Simulation summary

Task: estimate the r²SCAN+rVV10 result for an N atom (in C4H10N; bonded to 2 C, and to Si of the surface) of reacted Ta(NtBu)(NEt2)3 (split into C12H29N3Ta (on Si) and C4H10N (on Si)) on clean Si(100)-p(2×2) surface with asymmetric dimers (coverage 0.42 × 10¹⁴ cm⁻²) (remark: other products may be lower).
Answer: nitrogen–carbon bond length 1.45 Å, bond length between adsorbate N and surface Si 1.73 Å and height above the topmost non-hydrogen atom of the adsorbate-free surface 1.3 Å